Simulation summary

GGA-PBEsol gives AgSe2Y(001) surface in #19 (13.6 Å thick film) an E_vac − E_VBM of 5.8 eV.

HISS predicts that the (001) surface of CoAsTe in P213 (8.9 Å film) has an E_vac − E_VBM of 5.6 eV.

GGA-PBEsol gives HfSeTi2 in #63 a D(E) averaged from about 0.2 eV below to about 0.2 eV above EF of 0.709 states/eV per atom, a Hill shear modulus of 73.97 GPa, an E_VRH of 189.1 GPa, a Hill-averaged Poisson ratio of 0.279, a longitudinal sound velocity vl (polycrystalline) of 5.270 km s⁻¹ and a shear sound speed (polycrystalline) of 2.920 km s⁻¹.

PET-OMAD-S (machine-learned potential) predicts that KLi2LuSb2 in P-3m1 has a minimum optical phonon frequency ω_min at the Γ point (imaginary modes negative) of 74.61 cm^-1.

PET-OMat-S (machine-learned potential) gives AlGa3Hf8N4 in #166 a cell volume per atom of 16 Å3/atom.

GGA-PBEsol predicts that the (110) surface of Zn2SnSiN4 in Pmn21 (8.4 Å film) has an electron affinity χ of 4.2 eV.

MACE-MPA-0 (machine-learned potential) gives Au2PdSn(100) surface in #119 (8.2 Å thick film) an E_surf of 0.8 J m⁻².

HSE12s predicts that the (100) surface of ScNi2Al2 in P4/nmm (3.8 Å film) has a calculated band gap of 0.0 eV.

HSE predicts that RuZr5(110) surface in #123 (4.6 Å thick film) has an E_vac − EF of 3.9 eV.

GGA-PBEsol gives FeNi6Pd2(010) surface in #12 (7.1 Å thick film) a D(E) averaged from about 0.2 eV below to about 0.2 eV above EF of 1.380 states/eV per atom, a spin polarisation near the Fermi level of -75.47 % and a max. atomic spin moment ms of 3.139 Bohr magnetons.

r²SCAN predicts that a neutral vacant nickel site in Ni2O5P in #70 (32-atom supercell, referenced to the pure elements) has a defect formation energy of 4.8 eV.

r²SCAN gives BiKSr(10-10) surface in #194 (5.1 Å thick film) an E_vac − EF of 3.3 eV.

HSE predicts that Ge substituting for Sb (site 5 of 5) in Ga7As2Sb5 in Cm (1 in 15) (remark: doubtful: it includes the strain energy of another functional's geometry) has a substitution energy E_sub of 0.8 eV.

r²SCAN gives a neutral Sc vacancy (site 1 of 2) in Sc5In3N8 in Pmmm (32-atom cell, from the pure elements) a defect formation energy of 9.8 eV.

BEEF-vdW predicts that InSc2Se(11-20) surface in #194 (5.4 Å thick film) has an E_vac − EF of 3.6 eV.

GGA-PBEsol predicts that LaScO3 (lanthanum scandate) in #161 has a Hill shear modulus of 76.77 GPa, an E_VRH of 194.4 GPa, a Hill-averaged Poisson ratio of 0.266, a longitudinal sound velocity vl (polycrystalline) of 6.415 km s⁻¹, a shear sound speed (polycrystalline) of 3.621 km s⁻¹ and a θD from elastic constants of 508.0 K.

BLYP predicts that MgAu2AgAl2 in P-3m1 (remark: doubtful: it includes the strain energy of another functional's geometry) has an E_form of -0.4 eV/atom.

HSE gives arsenic replacing tellurium (next to 3 Ba, 2 Ca and 1 Sr) in Ba2CaSrTe4 in #10 (x_As = 4.17%) a calculated largest energy gap near the Fermi level of 1.140 eV, a calculated energy gap between occupied and unoccupied states of 0.945 eV, a total spin moment ms of the cell of 1 Bohr magnetons and a max. atomic spin moment ms of 0.615 Bohr magnetons.

BLYP predicts that CaNiRuSi2(100) surface in #119 (4.0 Å thick film) has an E_vac − EF of 3.5 eV.

LDA gives Al4As2PSb(100) surface in #121 (14.4 Å thick film) an E_vac − E_VBM of 5.2 eV.

r2SCAN+SOC gives Te4Zr5 in #87 a calculated band gap of 0.0 eV.

HSE06+D3(BJ) predicts that Mo3S3Se2Te in P1 has a calculated largest energy gap near the Fermi level of 1.321 eV and a calculated energy gap between occupied and unoccupied states of 1.321 eV.

HSE12s predicts that Al8Ir2Rh(001) surface in #71 (17.1 Å thick film) (remark: doubtful: it includes the strain energy of another functional's geometry) has an E_surf of 1.9 J m⁻².

HSE gives silicon replacing germanium (site 3 of 3) in ordered Sn0.5Ge0.5 in #187 (x_Si = 16.7%) a calculated largest energy gap near the Fermi level of 0.223 eV and a calculated energy gap between occupied and unoccupied states of 0.223 eV.